Computed values

hexagonal PtRu2 in P-6m2, hexagonal by PBEsol+DMFT (remark: doubtful: differences from other cells or methods may come from unequal k-meshes, smearings or other settings) => mass enhancement of the quasiparticles 1.161
rhombohedral CTiZr in R-3m, rhombohedral by PBEsol+DMFT (remark: doubtful: differences from other cells or methods may come from unequal k-meshes, smearings or other settings) => mass enhancement of the quasiparticles 1.078